With r²SCAN+U, we obtain for Sn3MnLi2O8 (space group R-3m, rhombohedral) a magnetization M of 0.00 μB per atom.